{"formula": "PdNi2CoGe2Si2", "sg": "Pm, No. 6", "xc": "GGA-PBEsol", "remark": "doubtful: it includes the strain energy of another functional's geometry", "formation energy referenced to the Pm phases of CoNi3Ge2Si2 and CoPd3Ge2Si2 [meV atom⁻¹]": 15.06}